Calculations on Pt substituting for Sc (site 3 of 3) in B-type Sc2O3 (C2/m) (1 in 12) with TASK yield a net spin magnetization integrated over the cell of 1 μB and a maximum atom-resolved spin moment of 0.621 μB.
Calculations on a S<sub>I</sub> center (2-fold site) in KYIn<sub>2</sub>I<sub>6</sub> (No. 146) (1 out of 18) with r²SCAN yield a net spin magnetization integrated over the cell of 1 μB and a maximum atom-resolved spin moment of 0.241 μB.